an N dangling bond (backed by three Ga) with Se in place of the N near the interface of Si3N4 on the polar faces of GaN, 1.1 Å into the GaN from interface 2, the N face, (000-1), of GaN against Si3N4 by TASK (remark: one site in one model; a metastable level in HSE06; the carrier is trapped on other atoms nearby; the same calculation in HSE06 missed its lab check) -> +1/0 trap level above the GaN valence band edge 0.73 eV
nitrogen on the oxygen site near the interface of SiO2 on polar-face GaN, 6.0 Å into the amorphous SiO2 from interface 2, the N face, (000-1), of GaN against SiO2, at a site bonded to 2 Si by TASK (remark: one site in one model; includes a wider rearrangement of the stack; not converged with the cell's size; the same calculation in HSE06 missed its lab check) -> +3/+2 trap level above the GaN valence band edge 0.29 eV, +2/0 trap level above the GaN valence band edge 0.63 eV
gallium vacancy near the heterointerface of pseudomorphic Al0.25Ga0.75N grown on GaN(0001), 4.2 Å into the Al0.25Ga0.75N from interface 1, the Ga face, (0001), of GaN against Al0.25Ga0.75N, at a site bonded to 4 N by TASK (remark: one site in one model; one charge is only metastable; the defect moves or rebonds away from this site; not converged with the cell's size; the same calculation in HSE06 missed its lab check) -> +4/+3 trap level above the GaN valence band edge -0.47 eV
a Ga vacancy with added 2 H near the interface of Al2O3 on GaN(0001), 3.4 Å into the GaN from interface 1, the Ga face, (0001), of GaN against Al2O3 by TASK (remark: one site in one model; a metastable level in HSE06; the same calculation in HSE06 missed its lab check) -> 0/-1 trap level above the GaN valence band edge 0.55 eV
an N dangling bond (backed by three Ga) with added F near the interface of Al2SiO5 on GaN(0001), 1.2 Å into the GaN from interface 2, the N face, (000-1), of GaN against Al2SiO5 by HSE06 (remark: one site in one model; one charge is only metastable; a lower structure may be missing; the carrier is trapped on other atoms nearby; this method missed its lab check) -> +2/+1 trap level above the GaN valence band edge -0.01 eV
an O vacancy near the interface of HfO2 on GaN(0001), 0.8 Å into the amorphous HfO2 from interface 1, the Ga face, (0001), of GaN against HfO2, at a site bonded to 1 Ga + 2 Hf by TASK (remark: one site in one model; one charge is only metastable; the glass itself may hold the carrier; includes a wider rearrangement of the stack; not converged with the cell's size; the same calculation in HSE06 missed its lab check) -> 0/-1 trap level above the GaN valence band edge 3.90 eV, 0/-2 trap level above the GaN valence band edge 3.97 eV